r2SCAN+rVV10 run on Hf₆BaN₈ (P2/c) finished: ΔHf = -1.9 eV atom⁻¹
r2SCAN run on RhZr2Te6 (C2/m) finished: ΔHf = -0.8 eV atom⁻¹
r2SCAN run on Si₂O₇B₂ (P321) finished: ΔHf = -2.8 eV atom⁻¹
r2SCAN run on D019 Rh₃Mo (P6₃/mmc) finished: ΔHf = -0.3 eV atom⁻¹
r2SCAN run on TaTiN₂ (R3m) finished: ΔHf = -1.5 eV atom⁻¹
PBEsol run on FeMg (P6/mmm) finished: ΔHf = 0.5 eV atom⁻¹
HSE06 run on Y2Ge2O7 (C2/m) finished: ΔHf = -2.7 eV atom⁻¹
r2SCAN run on TiGeO₄ (P2/c) finished: ΔHf = -2.5 eV atom⁻¹
r2SCAN run on Ni13Pd4PtIn6N4 (P4/mmm) finished: ΔHf = -0.2 eV atom⁻¹
r2SCAN run on OsCo₂Ge₄Te₂ (Pbca) finished: ΔHf = 0.0 eV atom⁻¹
r2SCAN+rVV10 run on ThCa₂F₆ (P6₃/mmc) finished: ΔHf = -4.0 eV atom⁻¹
r2SCAN+rVV10 run on ReTe₂ (P1̄) finished: ΔHf = -0.1 eV atom⁻¹
r2SCAN+rVV10 run on KIr4Al3As (P4/nmm) finished: ΔHf = -0.8 eV atom⁻¹
r2SCAN run on MnTa₄₈Si₁₅ (P1) finished: ΔHf = -0.4 eV atom⁻¹
r2SCAN run on Nb₈K₇O₂₄ (R3m) finished: ΔHf = -2.7 eV atom⁻¹
optB86b-vdW run on B₃S₃Cl₃ (P6₃/m) finished: ΔHf = -0.7 eV atom⁻¹
r2SCAN run on CeIn₇B₈O₂₄ (R3̄) finished: ΔHf = -2.4 eV atom⁻¹
r2SCAN run on BeMgBaTe₃ (Cmcm) finished: ΔHf = -1.1 eV atom⁻¹
r2SCAN run on CuRe₃Mo₄Hf₄ (P3m1) finished: ΔHf = -0.2 eV atom⁻¹
r2SCAN+rVV10 run on Sc₃Gd₂Rb₅O₁₀ (Cmcm) finished: ΔHf = -3.0 eV atom⁻¹
r2SCAN run on ZnAl2GeAs4 (Cmc21) finished: ΔHf = -0.4 eV atom⁻¹
HSEsol run on Zn₁₅Mg₁₆SrTe₃₂ (P4̄2m) finished: ΔHf = -0.8 eV atom⁻¹
r2SCAN+rVV10 run on Ra₅PS₃ (P2/m) finished: ΔHf = -1.8 eV atom⁻¹
r2SCAN+D4 run on Y₂C electride finished: ΔHf = -0.4 eV atom⁻¹
r2SCAN run on CuYBaS₃ (Cmcm) finished: ΔHf = -2.0 eV atom⁻¹
r2SCAN run on pyrochlore Zr₂Y₂O₇ finished: ΔHf = -3.8 eV atom⁻¹ [observed: Zr2Y2O7 (Fm-3m): formation enthalpy -985.18 kcal/mol (298 K)]
revTPSS run on Ga₂Ag₃Pt₅ (P6̄m2) finished: ΔHf = -0.2 eV atom⁻¹
r2SCAN run on Zr₇ThLa₆N₁₄ (R3̄) finished: ΔHf = -1.8 eV atom⁻¹
r2SCAN+D4 run on AuPt₂Bi₂Te₄ (Pbca) finished: ΔHf = -0.2 eV atom⁻¹
r2SCAN run on Sn7Nb12O44 (P-1) finished: ΔHf = -2.5 eV atom⁻¹
r2SCAN+rVV10 run on TlSbSi₂Se₆ (C2/c) finished: ΔHf = -0.4 eV atom⁻¹
r2SCAN run on Ta₂MgF₁₂ (I4₁/amd) finished: ΔHf = -3.5 eV atom⁻¹